We ran r2SCAN+SOC on Cs2MnF2Cl4 (space group I4/mmm) and found that its magnetic moment per atom is 0.33 μB/atom.
When rhombohedral TiV$_2$MoO$_6$ (space group R3, no. 146) is calculated with AM05, the magnetic moment per atom is 0.20 μB/atom.
We ran WC on rhombohedral Y$_2$RuCo$_3$ (space group R$\bar{3}$m, no. 166) and found that its magnetic moment per atom is 0.47 μB/atom.
When cubic NbRhCo$_4$ (space group F$\bar{4}$3m, no. 216) is calculated with DFT-r2SCAN, the magnetic moment per atom is 1.21 μB/atom.
When tetragonal PtNi$_2$Pb (space group I$\bar{4}$m2, no. 119) (using the PtNi$_2$Ga cell parameters) is calculated with DFT (LDA), the magnetic moment per atom is 0.00 μB/atom.
We ran DFT-PBEsol on TaCo2 (space group P-1) and found that its magnetic moment per atom is 0.06 μB/atom.
We ran PBEsol+D3(BJ) on orthorhombic CuGeO$_3$ (uniaxially strained by -1% along [010]) (remark: not the ground state) and found that its magnetic moment per atom is 0.19 μB/atom.
When antiperovskite Co$_4$N (ε$_{biax}$ = +1.5% in the (111) plane) is calculated with r2SCAN+rVV10, the magnetic moment per atom is 1.35 μB/atom.